First-principles data

Sc6Ir2B in No. 131 by r²SCAN → magnetization M 0.00 μB/atom
V3Se4 in No. 12 by r2SCAN+rVV10 → magnetization M 0.00 μB/atom
LaMgTiN3 in No. 107 by r²SCAN → magnetization M 0.00 μB/atom
Ba2Rh5B4 in Fmmm by r²SCAN → magnetization M 0.00 μB/atom
CoIrZn2 in No. 139 by r²SCAN → magnetization M 0.00 μB/atom
V3O4 in No. 141 by HSE → magnetization M 0.00 μB/atom
Co3MnO8 in Cmmm by r²SCAN → magnetization M 0.00 μB/atom
Ge2S4F in No. 14 by r2SCAN+rVV10 → magnetization M 0.00 μB/atom
Ti2OsO6 in No. 14 by r2SCAN+U → magnetization M 0.00 μB/atom
PbSe3 in P-421m by r²SCAN → magnetization M 0.00 μB/atom
ordered Hf0.5Ti0.5Ta2Nb2Se8 in No. 156 by optB88-vdW (remark: the magnetic order is undecided) → magnetization M 0.01 μB/atom
Ca3Zr4As3 in Cmcm by r²SCAN → magnetization M 0.00 μB/atom
Fe4GeO8 in No. 160 by r2SCAN+U → magnetization M 0.00 μB/atom
BaSb2Te4 in No. 14 by HSEsol → magnetization M 0.00 μB/atom
BeMnO2 in No. 92 by r2SCAN+U → magnetization M 0.00 μB/atom
AuSbF2 in No. 12 by r2SCAN+rVV10 → magnetization M 0.00 μB/atom